r2SCAN meta-GGA gives Mg₆RhPt₂ (P3̄m1) a shear modulus of 29.0 GPa, a tensile modulus of 78.2 GPa, a Poisson's ratio of 0.35, a crystal density of 7.03 g/cm³, a bulk modulus B of 86.1 GPa and a universal anisotropy index A^U of 6.0.
r2SCAN shifted to the HSE06 gap gives LaTiNbO6 (P-31c) a n∞ of 2.11, an ε_inf of 4.46, a refractive index at 589 nm of 2.17, a Δn (long-wavelength limit) of 0.086, a birefringence at a wavelength of 589 nm of 0.095 and an Abbe coefficient of 28.